Simulation summary

crystal	case	theory	remark	result
free-standing SLG	one impact of a neutral 50 eV Ar atom, θ = 0°, trajectory passing 0.76 Å from one outermost C and 0.86 Å from a second outermost C, substrate at 0 K	PBEsol on r2SCAN geometries	not checked against measurements; one trajectory, not a mean	net impact-induced energy change after slab relaxation, counting departed species at rest and taking the unimpacted slab plus free projectile as zero 10.59 eV
clean Si(100) surface with the p(2×2) buckled-dimer reconstruction	one impact of a neutral 25 eV Br atom, normal incidence, aimed 0.1 Å from the topmost Si atom, impact parameters 0.10 Å to top-layer Si and 1.82 Å to Si lying 1.4 Å below the top, slab temperature 0 K	r2SCAN+rVV10 on r2SCAN geometries	not checked against measurements; not converged with the k-mesh; one trajectory, not a mean	irreversible energy change: relaxed slab with the Br and all ejecta at rest, over the untouched slab and the free projectile 2.06 eV
silanol-bearing (4.9 single SiOH per nm²) α-cristobalite SiO2(101) given 2.5 HCl per nm²	one impact of a neutral 50 eV Ar atom, incident along the normal, on a line that passes 1.64 Å from O 0.3 Å below the top and 1.97 Å from H at the top, slab at 0 K	PBEsol on r2SCAN geometries	not checked against measurements; a longer run might end differently; one trajectory, not a mean	irreversible energy change: relaxed slab with the Ar and all ejecta at rest, over the untouched slab and the free projectile 10.63 eV
fluorinated monoclinic HfO2(-111), with 18.3 F per nm²	one impact of a neutral 35 eV Ar atom, incident along the normal, aimed at a point 0.1 Å from the highest atom, which is F, on a line that passes 0.08 Å from F 1.8 Å above the top and 0.69 Å from Hf at the top, slab at 0 K	PBEsol on r2SCAN geometries	not checked against measurements; one trajectory, not a mean	net impact-induced energy change after slab relaxation, counting departed species at rest and taking the unimpacted slab plus free projectile as zero 8.38 eV
bare W(100)	one impact of a neutral 25 eV He atom, incident along the normal, on a line that passes 1.81 Å from W at the top and 1.89 Å from W at the top, slab at 0 K	RPBE on r2SCAN geometries	not checked against measurements; one trajectory, not a mean	net impact-induced energy change after slab relaxation, counting departed species at rest and taking the unimpacted slab plus free projectile as zero 1.29 eV